First-principles data

Ag-Cu compound AgCu₇ (P2/m), Cd at the Cu position (site 5 of 5), 1 in 28 by r2SCAN+D3(BJ)-ATM (remark: doubtful: it includes the strain energy of another functional's geometry) -> substitution energy E_sub 0.22 eV
palladium telluride Pd₄Te (P4̄2₁c), (110) face, 15.2 Å film by PBEsol -> N(E) within ~0.2 eV of E_F 0.792 states/eV per atom
ordered NbMo₂.₅W₀.₅ (Immm) by HSE06 -> atomic volume 16.0 Å³ per atom
In3Ga2AsSb4 (P1), Pb substituting for In (next to 1 As and 3 Sb), 1 in 9 by r2SCAN -> length of lattice vector a 4.446 Å, length of lattice vector b 6.345 Å, unit-cell parameter c 11.85 Å, average distance from the impurity site to the 4 nearest atoms 2.912 Å, volumetric strain based on volume per atom 1.593 %
ordered In₀.₂₅Ga₀.₇₅As₀.₇₅Sb₀.₂₅ (P3m1), Ge at the Ga position (next to 1 As and 3 Sb), 1 in 12 by r2SCAN (remark: doubtful) -> substitution energy E_sub 1.11 eV
ordered Hg₀.₂Zn₀.₈Se₀.₆Te₀.₄ (C2) by HSE06 -> calculated bandgap energy 1.26 eV
ScNb2B4 (Immm) by PET-OMAD-S (machine-learned potential) (remark: without LO-TO splitting) -> top zone-centre optical mode 704 cm-1
Fe-Pt-Pd-Ni compound Fe₆Pt₂PdNi (P4mm), Ru at the Fe position (site 1 of 6), 16.7% Ru by HSEsol -> N(E) within ~0.4 eV of E_F 0.371 states/eV per atom, spin polarization near the Fermi level -18.66 %, total spin moment per cell 17.71 Bohr magnetons, largest local spin magnetic moment μ_spin 3.486 Bohr magnetons